Calculated properties

A neutral Sb-site vacancy (V_Sb) (site 2 of 5) in ordered In0.4Ga0.6Sb in P1 (periodic cell with 30 atoms) was studied in DFT (PBEsol), where its calculated E_LUMO − E_HOMO equals 0.000 eV.
Within DFT (r2SCAN), ordered In0.5Ga0.5N in R3m is found to have a calculated E_LUMO − E_HOMO of 0.528 eV.
A C substitutional on N (C_N) (site 2 of 4) in NbTaAl2N4O2 in P1 (doped with 25% carbon) was studied in HSE06@PBE, where its calculated E_LUMO − E_HOMO equals 2.145 eV, its total spin magnetic moment of the cell equals 1 Bohr magnetons and its largest local spin magnetic moment μ_spin equals 0.210 Bohr magnetons.
Within HSE03, a P substitutional on Si (P_Si) (site 4 of 5) in Ge7Si5 in P3m1 (1-in-15 replacement) (remark: doubtful: the step to a band edge, which was taken from another method's bands, may not hold here) is found to have a calculated E_LUMO − E_HOMO of 0.000 eV.
Within DFT (r2SCAN), a Ni substitutional on Ir (Ni_Ir) in IrSi (iridium monosilicide) in P213 (1-in-16 replacement) is found to have a calculated E_LUMO − E_HOMO of 0.000 eV.
Ga5P2As2Sb in Cm was studied in DFT (r2SCAN), where its calculated E_LUMO − E_HOMO equals 0.114 eV.
Within DFT (r2SCAN), AlIn4AsSb4 in Cm is found to have a calculated E_LUMO − E_HOMO of 0.017 eV.
Within DFT (PBEsol), a neutral Mn-on-Zn antisite (Mn_Zn) in ZnMn2O4 (zinc manganite) in I41/amd (periodic cell with 28 atoms) (remark: not the ground state) is found to have a calculated E_LUMO − E_HOMO of 0.000 eV.
Within HSE06@PBE, a Ga substitutional on Sn (Ga_Sn) in SnF2 (tin(II) fluoride) in P41212 (1-in-8 replacement) is found to have a calculated E_LUMO − E_HOMO of 1.737 eV, a total spin magnetic moment of the cell of 1 Bohr magnetons and a largest local spin magnetic moment μ_spin of 0.342 Bohr magnetons.
Within DFT (PBE), a neutral Li interstitial in Ge5Si in Cm (under +1.5% of biaxial strain in the (11-20) plane ({110} on the underlying cubic axes), 24-atom cell) is found to have a calculated E_LUMO − E_HOMO of 0.000 eV.
Within optB88-vdW, a Ge substitutional on N (Ge_N) (site 3 of 3) in ordered Sc0.8Al0.2N in Immm (doped with 10% germanium) is found to have a calculated E_LUMO − E_HOMO of 0.000 eV.
Within rVV10, a P substitutional on S (P_S) in MoWS2Te2 in P-6m2 ((0001) biaxial strain ε_∥ = -1.6% (ordered-cell indexing), 1 of 8 sublattice sites) is found to have a calculated E_LUMO − E_HOMO of 0.000 eV.
Within hybrid DFT (HSE06), a neutral O-site vacancy (V_O) (next to 4 Li and 1 Ti) in TiLi8O6 in P63cm (periodic cell with 30 atoms) is found to have a calculated E_LUMO − E_HOMO of 2.526 eV.
When undoped CuBiSeO (ZrSiCuAs type, P4/nmm) is measured, the band gap is 0.8 eV (approximate). A Br substitutional on Se (Br_Se) in CuBiSeO in P4/nmm (1-in-8 replacement) was studied in DFT (PBE), where its calculated E_LUMO − E_HOMO equals 0.000 eV and its calculated widest DOS gap near the Fermi level E_F equals 0.226 eV.
A neutral Te-site vacancy (V_Te) in ordered GeS0.5Te0.5 in Cm (biaxial ε_∥ = -2% in (100) ({0001} in hexagonal indices), 36 atoms/cell) was studied in DFT (PBE), where its calculated E_LUMO − E_HOMO equals 0.000 eV.
Within SCAN, an I substitutional on Te (I_Te) (site 2 of 3) in HgCd3STe3 in Pm (1-in-12 replacement) is found to have a calculated E_LUMO − E_HOMO of 0.000 eV.
A neutral Si vacancy (site 3 of 5) in SnSi5C6 in P3m1 (48-atom cell) was studied in hybrid DFT (HSE06), where its calculated E_LUMO − E_HOMO equals 0.051 eV, its total spin magnetic moment of the cell equals 0.002 Bohr magnetons and its largest local spin magnetic moment μ_spin equals 0.177 Bohr magnetons.
A Na substitutional on Ca (Na_Ca) in CaGe2 (calcium digermanide) in P-3m1 (1-in-9 replacement) was studied in DFT (PBEsol), where its calculated E_LUMO − E_HOMO equals 0.000 eV.
An In substitutional on Pb (In_Pb) in orthorhombic lead monoxide (1-in-16 replacement) was studied in hybrid DFT (HSE06), where its calculated E_LUMO − E_HOMO equals 1.401 eV, its total spin magnetic moment of the cell equals 1 Bohr magnetons and its largest local spin magnetic moment μ_spin equals 0.091 Bohr magnetons.
Within PBE+D3(BJ), a P substitutional on Se (P_Se) in HfSe2 (hafnium diselenide) in P-3m1 (biaxial ε_∥ = -3% on (0001), 25% P) is found to have a calculated E_LUMO − E_HOMO of 0.000 eV.
A neutral H interstitial defect (H_i) in ordered Sb2Se1.5Te1.5 in P-1 (periodic cell with 30 atoms) was studied in PBE+D4, where its calculated E_LUMO − E_HOMO equals 0.000 eV.
Within r2SCAN+rVV10, a neutral Te-site vacancy (V_Te) (site 2 of 4) in SnGe4SeTe4 in Cm (periodic cell with 30 atoms) is found to have a calculated E_LUMO − E_HOMO of 0.000 eV.
An In substitutional on Pb (In_Pb) in rock-salt lead(II) telluride in Fm-3m (1-in-16 replacement) was studied in DFT (LDA), where its calculated E_LUMO − E_HOMO equals 0.000 eV.
Within vdW-DF2, As substituting for S (site 3 of 3) in Sn2S3Se in P3m1 (1 in 12) is found to have a calculated E_LUMO − E_HOMO of 0.000 eV.